Calculated properties

r2SCAN+rVV10 predicts that Ta(110) (Im3̄m) covered by Si₃N₄(101̄0) (P31c) (remark: this method missed its lab check) has a static permittivity of the film's bulk crystal along the normal of 7.84 and an electronic permittivity of the film's bulk crystal along the normal of 4.07.
r2SCAN+rVV10 gives Mo₂N(101) (I4₁/amd) covered by CaF₂(111) (Fm3̄m) (remark: this method missed its lab check) a static permittivity of the film's bulk crystal along the normal of 7.05 and an electronic permittivity of the film's bulk crystal along the normal of 2.20.
r2SCAN+rVV10 predicts that monolayer MoSe₂ covered by LaOBr(001) (P4/nmm) (remark: this method missed its lab check) has a static permittivity of the film's bulk crystal along the normal of 11.1 and an electronic permittivity of the film's bulk crystal along the normal of 4.27.
r2SCAN+rVV10 predicts that Cu(111) (Fm3̄m) covered by CaF₂(111) (Fm3̄m) (remark: this method missed its lab check) has a static permittivity of the film's bulk crystal along the normal of 7.05 and an electronic permittivity of the film's bulk crystal along the normal of 2.20.
r2SCAN+rVV10 gives P21/c ZrO2(11-1) on Im-3m Ta(100) (remark: this method missed its lab check) a static permittivity of the film's bulk crystal along the normal of 19.4 and an electronic permittivity of the film's bulk crystal along the normal of 4.82.
r2SCAN+rVV10 predicts that P41212 TeO2(101) on P63/mmc Co(10-11) (remark: this method missed its lab check) has a static permittivity of the film's bulk crystal along the normal of 21.9 and an electronic permittivity of the film's bulk crystal along the normal of 5.22.
r2SCAN+rVV10 predicts that Pt(111) (Fm3̄m) covered by BN(0001) (P6₃/mmc) (remark: this method missed its lab check) has a static permittivity of the film's bulk crystal along the normal of 3.34 and an electronic permittivity of the film's bulk crystal along the normal of 2.77.
r2SCAN+rVV10 gives Pnma SrZrO3(001) on Im-3m Ta(110) (remark: this method missed its lab check) a static permittivity of the film's bulk crystal along the normal of 31.2 and an electronic permittivity of the film's bulk crystal along the normal of 4.29.
r2SCAN+rVV10 predicts that TiAl(110) (P4/mmm) covered by CaZrO₃(010) (Pnma) (remark: this method missed its lab check) has a static permittivity of the film's bulk crystal along the normal of 49.4 and an electronic permittivity of the film's bulk crystal along the normal of 4.23.
r2SCAN+rVV10 gives Ru(0001) (P6₃/mmc) covered by Ca(OH)₂(0001) (P3̄m1) (remark: this method missed its lab check) a static permittivity of the film's bulk crystal along the normal of 4.34 and an electronic permittivity of the film's bulk crystal along the normal of 2.49.
r2SCAN+rVV10 gives Mo₂N(001) (I4₁/amd) covered by SrZrO₃(010) (Pnma) (remark: this method missed its lab check) a static permittivity of the film's bulk crystal along the normal of 36.0 and an electronic permittivity of the film's bulk crystal along the normal of 4.25.
r2SCAN+rVV10 gives SrRuO₃(100) (Pnma) covered by BaF₂(110) (Fm3̄m) (remark: this method missed its lab check) a static permittivity of the film's bulk crystal along the normal of 7.33 and an electronic permittivity of the film's bulk crystal along the normal of 2.30.
r2SCAN+rVV10 gives P-3m1 Ca(OH)2(0001) on Im-3m Mo(110) (remark: this method missed its lab check) a static permittivity of the film's bulk crystal along the normal of 4.34 and an electronic permittivity of the film's bulk crystal along the normal of 2.49.
r2SCAN+rVV10 gives monolayer GaSe covered by Si₃N₄(0001) (P6₃/m) (remark: this method missed its lab check) a static permittivity of the film's bulk crystal along the normal of 7.77 and an electronic permittivity of the film's bulk crystal along the normal of 4.09.
r2SCAN+rVV10 gives Fm-3m HfO2(110), distorted by relaxation, on P63/mmc Ti(0001) (remark: this method missed its lab check) a static permittivity of the film's bulk crystal along the normal of 31.9 and an electronic permittivity of the film's bulk crystal along the normal of 4.93.
r2SCAN+rVV10 predicts that Mo(100) (Im3̄m) covered by LaOBr(001) (P4/nmm) (remark: this method missed its lab check) has a static permittivity of the film's bulk crystal along the normal of 11.1 and an electronic permittivity of the film's bulk crystal along the normal of 4.27.